Computed values

CaScSb (No. 129), neutral Sc-site vacancy (VSc), 24-atom cell by r²SCAN => mean outward displacement of first-shell atoms from the defect site -0.108 Å, max. displacement of host atoms 0.264 Å
Mg2Rh2Zn (P4/mbm), neutral Mg-on-Zn antisite, 40-atom cell by r²SCAN => mean outward displacement of first-shell atoms from the defect site 0.058 Å, max. displacement of host atoms 0.059 Å
YFeIn₅ (No. 123), neutral Y-on-Fe antisite (YFe), 28-atom cell by r²SCAN => mean outward displacement of first-shell atoms from the defect site 0.220 Å, max. displacement of host atoms 0.222 Å
ordered CoNiGe₀.₅Si₁.₅ (No. 6), neutral Si-on-Ge antisite (SiGe), 32-atom cell by r²SCAN => mean outward displacement of first-shell atoms from the defect site -0.045 Å, max. displacement of host atoms 0.067 Å
PdCo₇Si₂Ge₂ (No. 6), neutral Co-site vacancy (VCo) (site 7 of 7), 24-atom cell by r²SCAN => mean outward displacement of first-shell atoms from the defect site 0.001 Å, max. displacement of host atoms 0.194 Å
BaBS₃ (No. 1), neutral B-site vacancy (VB) (site 2 of 2), 30-atom cell by HSE => mean outward displacement of first-shell atoms from the defect site -0.299 Å, max. displacement of host atoms 1.179 Å
RhPtCu2 (P4/mmm), neutral Pt vacancy, 32-atom cell by r²SCAN => mean outward displacement of first-shell atoms from the defect site -0.043 Å, max. displacement of host atoms 0.065 Å
RhCo₅Pt₂ (No. 139), neutral Co-site vacancy (VCo) (next to 6 Co, 4 Pt and 2 Rh), 32-atom cell by GGA-PBEsol => mean outward displacement of first-shell atoms from the defect site -0.006 Å, max. displacement of host atoms 0.043 Å
FeAl₂ (No. 227), neutral Al-on-Fe antisite (AlFe), 24-atom cell by r²SCAN => mean outward displacement of first-shell atoms from the defect site 0.072 Å, max. displacement of host atoms 0.157 Å
Li₂AgMnCl₆ (No. 1), neutral Ag-on-Li antisite (AgLi) (site 2 of 2), 30-atom cell by r²SCAN => mean outward displacement of first-shell atoms from the defect site 0.092 Å, max. displacement of host atoms 0.140 Å
MnCu4ZnAl2 (P4/mmm), neutral Mn-on-Al antisite (next to 8 Cu and 4 Zn), 32-atom cell by GGA-PBEsol => mean outward displacement of first-shell atoms from the defect site -0.012 Å, max. displacement of host atoms 0.032 Å
VRuCoNi (No. 47), neutral vanadium-site vacancy (v_{V}), 32-atom cell by r²SCAN (remark: doubtful) => mean outward displacement of first-shell atoms from the defect site -0.029 Å, max. displacement of host atoms 0.057 Å
In₃N₂As (No. 8), neutral As-site vacancy (VAs) (site 1 of 2), 36-atom cell by r²SCAN => mean outward displacement of first-shell atoms from the defect site -0.133 Å, max. displacement of host atoms 0.449 Å
Au4Cu (I4/mmm), neutral Au vacancy (next to 12 Au), 25-atom cell by r²SCAN => mean outward displacement of first-shell atoms from the defect site -0.053 Å, max. displacement of host atoms 0.059 Å
Au3Ag7Zn (P3), neutral Ag vacancy (next to 7 Ag, 2 Au and 2 Zn), 33-atom cell by r²SCAN => mean outward displacement of first-shell atoms from the defect site -0.054 Å, max. displacement of host atoms 0.095 Å
ScHf3Ir12 (P4/mmm), neutral Ir vacancy (site 4 of 5), 32-atom cell by r²SCAN => mean outward displacement of first-shell atoms from the defect site -0.021 Å, max. displacement of host atoms 0.134 Å
InGa₄BP₆ (No. 1), neutral P-site vacancy (VP) (site 6 of 6), 24-atom cell by r²SCAN => mean outward displacement of first-shell atoms from the defect site -0.275 Å, max. displacement of host atoms 0.606 Å
CsGdS₂ (No. 194), neutral Gd-site vacancy (VGd), 32-atom cell by GGA-PBEsol => mean outward displacement of first-shell atoms from the defect site 0.208 Å, max. displacement of host atoms 0.216 Å
Mg3Y3Au2Cu (P31m), neutral Cu-on-Mg antisite, 27-atom cell by r²SCAN => mean outward displacement of first-shell atoms from the defect site -0.067 Å, max. displacement of host atoms 0.157 Å
InGa₅AlAs₇ (No. 160), neutral As-site vacancy (VAs) (site 5 of 7), 42-atom cell by r²SCAN => mean outward displacement of first-shell atoms from the defect site -0.298 Å, max. displacement of host atoms 0.501 Å
Ga2NAs (Pm), neutral As-on-N antisite (site 2 of 3), 24-atom cell by r²SCAN => mean outward displacement of first-shell atoms from the defect site 0.290 Å, max. displacement of host atoms 0.458 Å
TlCuZrSe₃ (No. 63), neutral Se-site vacancy (VSe) (4-fold site), 36-atom cell by r²SCAN => mean outward displacement of first-shell atoms from the defect site -0.265 Å, max. displacement of host atoms 0.730 Å
VMo₈ (No. 139), neutral Mo-site vacancy (v_{Mo}) (next to 8 Mo), 27-atom cell by r²SCAN => mean outward displacement of first-shell atoms from the defect site -0.011 Å, max. displacement of host atoms 0.020 Å
La4MnOS6 (P63mc), neutral S vacancy (3-fold site), 24-atom cell by r²SCAN (remark: not the ground state) => mean outward displacement of first-shell atoms from the defect site 0.007 Å, max. displacement of host atoms 0.132 Å
Mg3ZrIr4 (Im-3m), neutral Zr vacancy, 32-atom cell by r²SCAN => mean outward displacement of first-shell atoms from the defect site -0.056 Å, max. displacement of host atoms 0.056 Å
ordered K₀.₅Na₀.₅SnCl₃ (No. 146), neutral Cl-site vacancy (VCl) (site 2 of 2), 40-atom cell by GGA-PBEsol => mean outward displacement of first-shell atoms from the defect site 0.000 Å, max. displacement of host atoms 0.578 Å
Cs₂AuMnBr₆ (No. 139), neutral Au-on-Cs antisite (AuCs), 30-atom cell by r²SCAN => mean outward displacement of first-shell atoms from the defect site -0.109 Å, max. displacement of host atoms 0.260 Å
MgSn₂ (No. 155), neutral Sn-site vacancy (VSn) (next to 4 Mg and 8 Sn), 24-atom cell by GGA-PBEsol => mean outward displacement of first-shell atoms from the defect site -0.067 Å, max. displacement of host atoms 0.131 Å
CrVP2O8F2 (P-1), neutral P vacancy, 28-atom cell by HSE => mean outward displacement of first-shell atoms from the defect site 0.221 Å, max. displacement of host atoms 0.412 Å
ZrCr₂Al₄ (No. 139), neutral Al-on-Cr antisite (AlCr), 28-atom cell by r²SCAN => mean outward displacement of first-shell atoms from the defect site 0.050 Å, max. displacement of host atoms 0.064 Å
Bi₃PS₃ (No. 11), neutral P-site vacancy (VP), 28-atom cell by r²SCAN => mean outward displacement of first-shell atoms from the defect site 0.024 Å, max. displacement of host atoms 0.767 Å
Sn₂Si₄C₅Ge (No. 3), neutral C-site vacancy (VC) (site 1 of 3), 24-atom cell by HSE => mean outward displacement of first-shell atoms from the defect site 0.008 Å, max. displacement of host atoms 0.276 Å